Calculated properties

Within r2SCAN meta-GGA, Si migration by the vacancy mechanism in Al (Fm-3m) (on Al's site, paired with a vacancy of Al) (remark: not checked against measurements) is found to have an activation energy for migration in three dimensions of 0.70 eV, an energy of the highest solute–vacancy exchange transition state above the lowest-energy solute–vacancy pair of 0.63 eV and a vacancy–solute binding energy, positive for attraction of 0.08 eV.